- gallium, (0001) film, roughly 12 angstroms thick: vdW-DF2 D(E) averaged from about 0.2 eV below to about 0.2 eV above E<sub>F</sub> 0.513 states/eV per atom
- iridium ditelluride in C2/m, (010) slab, film thickness 4.0 Å: r2SCAN D(E) averaged from about 0.2 eV below to about 0.2 eV above E<sub>F</sub> 0.580 states/eV per atom
- alpha-AgF2 in Pbca, sheet, 2 layers: revPBE+D3(BJ) D(E) averaged from about 0.2 eV below to about 0.2 eV above E<sub>F</sub> 0.619 states/eV per atom
- 3R-Nb<sub>2</sub>CS<sub>2</sub>, sheet, 3-layer stack: rev-vdW-DF2 D(E) averaged from about 0.2 eV below to about 0.2 eV above E<sub>F</sub> 0.316 states/eV per atom
- ZrNbN<sub>2</sub> in P-6m2, (11-20) slab, film thickness 9.1 Å: PBEsol D(E) averaged from about 0.2 eV below to about 0.2 eV above E<sub>F</sub> 0.556 states/eV per atom
- güggenite (MgCu<sub>2</sub>O<sub>3</sub>), (010) slab, film thickness 4.8 Å: PBE D(E) averaged from about 0.2 eV below to about 0.2 eV above E<sub>F</sub> 0.724 states/eV per atom, maximum local spin moment 0.235 μ_B
- In in I4/mmm: PBE D(E) averaged from about 0.2 eV below to about 0.2 eV above E<sub>F</sub> 0.443 states/eV per atom, average Fermi velocity 15.16 10⁵ m/s
- HgIn, (11-20) film, roughly 7 angstroms thick: PBEsol D(E) averaged from about 0.2 eV below to about 0.2 eV above E<sub>F</sub> 0.447 states/eV per atom
- TiPtSi<sub>2</sub> in Pmc2<sub>1</sub>, (010) slab, film thickness 14.0 Å: r2SCAN D(E) averaged from about 0.2 eV below to about 0.2 eV above E<sub>F</sub> 0.551 states/eV per atom
- RuCoZnGe in F-43m, (110) surface, 6.2 Å film: PBEsol D(E) averaged from about 0.2 eV below to about 0.2 eV above E<sub>F</sub> 1.013 states/eV per atom
- HfTiSi2 in Pmc21, (010) surface, 5.1 Å film: PBEsol D(E) averaged from about 0.2 eV below to about 0.2 eV above E<sub>F</sub> 1.083 states/eV per atom
- Ni<sub>3</sub>Sn in Pmmn, (100) slab, film thickness 8.4 Å: LDA (remark: doubtful) D(E) averaged from about 0.2 eV below to about 0.2 eV above E<sub>F</sub> 0.986 states/eV per atom